formula	space group	case	functional	remark	result
amorphous indium-zinc oxide (5:1 In:Zn)	-	O atom (neighbours In at 2.11 Å (which has 5 O), In at 2.13 Å (6 O), In at 2.30 Å (5 O), In at 2.38 Å (6 O); 1.7 Å from the defect) at an O vacancy (charge +2; the missing O was bonded to 3 In; nearest metals In at 2.0 Å, In at 2.3 Å, In at 2.7 Å, In at 3.2 Å and In at 3.3 Å), 1 eV broadening, energy scale calibrated to ZnO's measured peak	LAK with a full core hole on r2SCAN geometries	not checked against measurements; a learned potential made the glass	oxygen K-edge photoabsorption cross section at peak 1 of 4 1.14 Mb; peak absorption cross section at the oxygen K edge (2nd peak out of 4) 0.68 Mb; σ_abs at the 3rd of 4 O K-edge peaks 0.58 Mb; O K-edge XAS peak cross-section (peak 4 of 4) 0.33 Mb
single C atom interacting with a perfect free-standing monolayer of 1H-WS₂	-	at its deepest site	HSE06-D3(BJ) on r2SCAN+rVV10 geometries	a lower state that displaces an atom of the sheet isn't counted	calculated gap between the highest occupied and lowest unoccupied states at Γ for a sheet supercell of 81 atoms 2.42 eV
W(110), with half a layer of O in threefold hollows (2×1)	-	band of the W-O stretch of O bonded to Hf and three W (mixed with the Hf-O stretch of O bonded to Hf and three W; Hf-O stretch of O bonded to Hf and two W; the highest in wavenumber of 3 such; one mode per cell) at the reacting site after the step HfCl4 → HfCl3* + Cl*, 1.1 nm² cell	GGA-PBEsol	the product may have lower forms	mean bond distance of the stretching bonds 2.114 Å
180° domain boundary on (11-20) in wurtzite Al₀.₆₆₇Lu₀.₃₃₃N	-	the armchair inversion boundary, one random arrangement of 240 sites	r2SCAN+rVV10	-	d_mean(Al) inside a domain 1.924 Å; d_mean(Lu) inside a domain 2.176 Å; Al mean bond length (domain wall) 1.918 Å; Lu mean bond length (domain wall) 2.202 Å
uncovered (111) face of aluminum	-	surface Al atom (bonded to 9 Al, and to Co of the adsorbate; 0.1 Å above the adsorbate-free surface's top heavy atom) beside the adsorbed product of the step CoCp2 → Co(C5H5)* + C5H5*, coverage 0.91 per nm²	r2SCAN on r2SCAN+rVV10 geometries	the product may have lower forms	Q_Bader of Al (ground state) 0.58 e; QTAIM charge of Al in the presence of the core hole, including the hole's charge -0.88 e
RhF₆ + SiH₂I₂ → RhF₅I + SiH₂FI (gas-phase ligand exchange)	-	-	ωB97M-V//ωB97X-D3(BJ)	not checked against measurements; DFT didn't confirm the whole path	transition-state enthalpy at 298 K relative to the separated reactants, quartet path, step 2 of 2 -218.6 kJ mol⁻¹
h-boron nitride	P6₃/mmc, hexagonal	pair made of a substitutional C impurity at the B site and a B vacancy, at the measured lattice, charge 0, spin 1, about Cs symmetry, nucleus: B with 3 N at 1.40 to 1.46 Å, 1.4 Å from the atom with the most spin	r2SCAN on HSE06 geometries	not fully relaxed	nuclear quadrupole coupling constant of ¹¹B 3.55 MHz; spin density integrated over the atom's Voronoi cell -0.001 electrons
bare Ru(0001)	-	band of the C-H stretch of CH3 bonded to N (the 5th highest in wavenumber of 7 such; 2 modes per cell) at the reacting site after the step Ta(NMe2)5 → Ta(NMe2)4* + NMe2*, 1.0 nm² cell	r2SCAN+rVV10	the product may have lower forms	mean bond distance of the stretching bonds 1.104 Å; k_∥ (Cartesian, interatomic, along the bond) 26.7 eV/Å²
cubic scandium oxide	Ia-3, cubic	interstitial He diffusion, path: the lowest for long-range travel, charge 0	r²SCAN	not checked against measurements	E_m(ΔV/V_0 = -1.5%, hydrostatic strain) 1.148 eV; E_m(ΔV/V_0 = +1.5%, hydrostatic strain) 1.071 eV; minimum hopping barrier among orientations at ε_biaxial = -2% in the (001) plane 1.078 eV; minimum hopping barrier among orientations at ε_biaxial = +2% in the (001) plane 0.988 eV; migration energy at -1% strain under uniaxial stress along [110], most favorable orientation 1.100 eV; migration energy at +1% strain under uniaxial stress along [110], most favorable orientation 1.067 eV
Ti single adatom on one-layer WSe₂, 1.5% biaxial stretch	-	-	transition-state theory on PBEsol with r2SCAN+rVV10's prefactor	the same calculation in r2SCAN+rVV10 missed its lab check on barriers; a closer site of lower spin may have been missed	Γ_hop per path in the easiest direction at 25 °C 650 s⁻¹; Γ_hop per path in the easiest direction at 100 °C 81000 s⁻¹; Γ_hop per path in the easiest direction at 250 °C 2e+07 s⁻¹; Γ_hop per path in the easiest direction at 400 °C 4.2e+08 s⁻¹
hydroxylated monoclinic HfO2(-111), with 2.3 terminal OH, 2.3 bridging OH and 2.3 H2O per nm²	-	reaction O-H* + SiH3(NiPr2) → O-SiH3* + HNiPr2 (first ligand exchange), 1.31 nm² cell	RPBE//r2SCAN+rVV10	r2SCAN+rVV10 missed its lab check on barriers; a higher saddle may lie on the way; the by-product is still bonded	reverse activation energy from the adsorbed products 0.97 eV
SiIN(CH₃)₂* → N(CH₃)₂* + SiI* on Si/Ti-terminated Ti₅Si₃(0001)	-	-	rev-vdW-DF2	not checked against measurements; the program warned about an electronic state	reaction energy for separately adsorbed reactants and products 0.11 eV
Sc(N(CH3)2)3 adsorbed on Al/Sc-terminated Al3Sc(111) precovered with 3.4 CH3CH(CH2)CH3 per nm²	-	2.03 nm² cell	RPBE//rev-vdW-DF2	a rough estimate, and no saddle; the path's top lies elsewhere	penetration barrier through the adlayer, relative to the gas-phase molecule 4.57 eV
rhodium interstitial in amorphous ZrSiO₄	-	charge 0, mean over cells' lowest sites	DD-PBE0 on r2SCAN geometries	not checked against measurements; a learned potential made the glass	solution energy relative to a free rhodium atom -2.08 eV
surface reaction Si₃H₈* + F* ⟶ SiH₃SiH₂SiH₂* + HF* over a ZrSi₂(021) slab with Si termination, in the c < a < b axis setting	-	-	rev-vdW-DF2	this method missed its lab check; an adsorbed state has a lower form, perhaps behind a barrier; a pose with a barely broken bond is lower; the path may rise further; a lower path, on which other bonds change too, may exist; only an estimate, as no saddle converged	transition-state energy relative to the separately adsorbed reactants 0.94 eV
a-In-Sn-Zn-O (In:Sn:Zn = 4:1:1) containing an H_i defect	-	150-atom sample no. 3	HISS + transition-state theory with r2SCAN prefactors	a learned potential made the glass; the activation energy is too high, to judge by measurements on In-Ga-Zn oxides	log10 of the defect diffusivity in cm²/s, charge +1, 100 °C -21.8; log10 of the defect diffusivity in cm²/s, charge +1, 200 °C -17.0; log10 of the defect diffusivity in cm²/s, charge +1, 300 °C -14.0; log10 of the defect diffusivity in cm²/s, charge +1, 400 °C -11.9